Calculated properties

strained cells' levels (r²SCAN, without spin-orbit coupling) predicts that Rb2S3Sn2 [No. 14] (temperature: 600, bands: hse06, carriers: holes, doping: 19) has a holes' deformation potential of 1.1 eV.
Eliashberg theory (on r²SCAN's linear response, with PBEsol's spin-orbit correction) gives Al3Th [No. 194] a Sommerfeld coefficient γ in r2SCAN, with any correction for spin-orbit coupling of 7.11 mJ/(mol K²), a superconducting temperature by anisotropic Eliashberg theory in r2SCAN, with any correction for spin-orbit coupling of 0.0 K, an electron-phonon coupling λ of 0.34, a superconducting temperature by isotropic Eliashberg theory in r2SCAN, with any correction for spin-orbit coupling of 0.0 K, a product of λ and the phonons' mean square energy in r2SCAN, with any correction for spin-orbit coupling of 203 meV² and a logarithmic mean energy of the phonons that couple of 17.5 meV.
r²SCAN+rVV10 gives CaP2Sn2 [No. 194] an energy of formation of -0.6 eV/atom.
r²SCAN+rVV10 gives HgMg2S3 [No. 43] a lattice thermal conductivity along a at 300 K by the Boltzmann equation in r2SCAN of 1.60 W/(m K), a lattice thermal conductivity along b at 300 K by the Boltzmann equation in r2SCAN of 1.70 W/(m K), a lattice thermal conductivity along c at 300 K by the Boltzmann equation in r2SCAN of 1.65 W/(m K), a free path beyond which half of the heat is carried at 300 K by the Boltzmann equation in r2SCAN of 17.0 nm, a mean lattice thermal conductivity with one isotope of each element at 300 K by the Boltzmann equation in r2SCAN of 1.67 W/(m K) and a share of the heat-carrying phonons' scattering that is by four-phonon collisions at 300 K by the Boltzmann equation in r2SCAN of 22.4 %.
r²SCAN predicts that Ca2PrSi4 [No. 71] has a bulk modulus of 70 GPa.
r²SCAN gives Gd4Mo4O11 [No. 55] a density of 8.02 g/cm³, an energy above competing phases of -43 meV/atom and a cohesive energy of 6.57 eV/atom.
r²SCAN predicts that Al3Cr2Dy2Fe12 [No. 166] has a density of 7.40 g/cm³, an energy above competing phases of 141 meV/atom and a states at Fermi level of 0.66 per eV per atom.
HSE gives AgCuSnTe4Zn [No. 82] a calculated least direct gap of 0.92 eV.
Boltzmann equation in PET-MAD, on a structure that the potential relaxed and DFT didn't predicts that AsBePSn [No. 9] (temperature: 300) has a mean lattice thermal conductivity at 300 K by the Boltzmann equation in a learned potential of 28.67 W/(m K), a lattice thermal conductivity in its best direction at 300 K by the Boltzmann equation in a learned potential of 30.52 W/(m K), a lattice thermal conductivity in its worst direction at 300 K by the Boltzmann equation in a learned potential of 26.62 W/(m K), a ratio of the best direction's lattice thermal conductivity to the worst's at 300 K by the Boltzmann equation in a learned potential of 1.15, a mean lattice thermal conductivity with one isotope of each element at 300 K by the Boltzmann equation in a learned potential of 30.43 W/(m K) and a mean width of the phonons, as a share of their frequency, at 300 K by the Boltzmann equation in a learned potential of 0.40 %.
r²SCAN+rVV10 predicts that Mg3Sb2 [No. 164] has a density of 4.05 g/cm³, an energy above competing phases of 7 meV/atom and a cohesive energy of 2.69 eV/atom. When it is measured, the density is 4.09 g/cm³.
Boltzmann equation in r²SCAN, with Ga's mass set to 27 predicts that spinel Ga2O4Zn (temperature: 300, grain: 20, mass of: Ga, mass: 27.0) has a mean lattice thermal conductivity at 300 K by the Boltzmann equation in r2SCAN, with one element's mass changed of 23.99 W/(m K), a lattice thermal conductivity in its best direction at 300 K by the Boltzmann equation in r2SCAN, with one element's mass changed of 23.99 W/(m K), a lattice thermal conductivity in its worst direction at 300 K by the Boltzmann equation in r2SCAN, with one element's mass changed of 23.99 W/(m K), a ratio of the best direction's lattice thermal conductivity to the worst's at 300 K by the Boltzmann equation in r2SCAN, with one element's mass changed of 1.00, a mean lattice thermal conductivity with one isotope of each element at 300 K by the Boltzmann equation in r2SCAN, with one element's mass changed of 24.58 W/(m K) and a mean width of the phonons, as a share of their frequency, at 300 K by the Boltzmann equation in r2SCAN, with one element's mass changed of 1.20 %.
r²SCAN+DMFT at 600 K with a fixed double counting predicts that Mn3CoSi4 [R3] (remark: with mostly assumed scattering) has a paramagnet's electronic thermal conductivity at 600 K by DMFT of 6.3 W/(m K).